With r2SCAN meta-GGA, we obtain for BCo3Zr (#221) a reflectance (λ = 450 nm) of 54 %, a reflectance (λ = 550 nm) of 55 %, a reflectance (λ = 633 nm) of 49 % and a reflectance (λ = 650 nm) of 49 %.

Calculations on Li2SrSnS4 (I-42m) with r2SCAN meta-GGA yield an ab-plane hole mass of 0.80 m₀ and a hole effective mass along the c axis of 1.8 m₀.

With r2SCAN meta-GGA, we obtain for AlO4P (#4) an elastic stiffness C46 of -1.2 GPa.

Calculations on Ca2MgNpN4 (I4/mmm) with HSE06 hybrid DFT yield a computed direct gap Eg^dir of 2.93 eV.

Calculations on InLaMgSn (#47) with r2SCAN meta-GGA yield a density of states at the Fermi energy including spin-orbit interaction of 0.43 per eV per atom.

With r2SCAN+U, we obtain for La3Cr2CmV2O12 (#25) an average electron effective mass of 2.40 m₀.

With r2SCAN meta-GGA, we obtain for AgCd3PS6 (#9) a conduction-band effective mass along the [10−1] axis of 0.38 m₀, an electron effective mass me* along the b direction of 0.46 m₀ and a conduction-band effective mass along the [101] axis of 0.46 m₀.

Calculations on C12H10N4O6 (C2/c) with r2SCAN+rVV10 yield a density-of-states mass of conduction electrons of 5.8 m₀, a 300 K effective density of conduction-band states NC of 3.5e+20 cm^-3, an energy separation between the two lowest conduction bands of 0.00 eV, a mh* of 18 m₀, a hole DOS mass mdh of 14 m₀ and a hole effective density of states (Nv) at 300 K of 1.3e+21 cm^-3.

Calculations on BaNa4P2 (#166) with r2SCAN+rVV10 shifted to the HSE06 gap yield a computed absorption onset energy minus bandgap of 0.05 eV, an optical absorption edge at 10 μm⁻¹ (direct transitions only) of 2.39 eV, a direct-transition absorption coefficient α(589 nm) of 5.5 per μm and a photovoltaic efficiency limit of a 0.5 μm film from direct optical transitions of 28.4 %.

Calculations on Sc6In2O (Fm-3m) with r2SCAN meta-GGA yield a ⟨q_Bader⟩(Sc) of 1.15 e, a ⟨q_Bader⟩(In) of -2.43 e and a ⟨q_Bader⟩(O) of -1.61 e.

Calculations on Ag8Al3Sr3 (#12) with r2SCAN meta-GGA yield a ΔEf of -0.23 eV/atom.

Calculations on Ca2Cu4LaSi4 (#71) with r2SCAN meta-GGA yield a shortest Cu–Si bond length of 2.32 Å, a shortest Ca–Cu bond length of 3.10 Å and a shortest La–Cu bond length of 3.14 Å.

Calculations on Cl6IPu (#12) with r2SCAN+rVV10 yield an E_hull of 173 meV/atom, an atomization energy per atom of 2.92 eV/atom, a theoretical density of 3.39 g/cm³ and a formation energy with SOC of -1.330 eV/atom.

With r2SCAN+U, we obtain for Ca(VO)2(PO4)2·4H2O (#1) a B/G ratio of 2.08, a longitudinal wave velocity of 6.88 km s⁻¹, a transverse acoustic velocity of 3.72 km s⁻¹, an average sound speed v_avg of 4.15 km s⁻¹, a θD of 587 K and a minimum lattice contribution to the thermal conductivity of 1.8 W/m-K.

With r2SCAN shifted to the HSE06 gap, we obtain for CuPbSe3Tm (#62) (remark: 4f levels left out) a computed absorption onset energy minus bandgap of 0.24 eV, an optical absorption edge at 10 μm⁻¹ (direct transitions only) of 2.70 eV, a direct-transition absorption coefficient α(589 nm) of 0.00 per μm and a photovoltaic efficiency limit of a 0.5 μm film from direct optical transitions of 15.8 %.

Calculations on Cu2Ti5S10 (P-1) with r2SCAN meta-GGA yield an elastic stiffness C44 of 45.2 GPa, an elastic stiffness C55 of 52.5 GPa, an elastic stiffness C66 of 33.6 GPa, an elastic stiffness C14 of 4.8 GPa, an elastic stiffness C15 of 2.7 GPa and an elastic stiffness C16 of -5.1 GPa.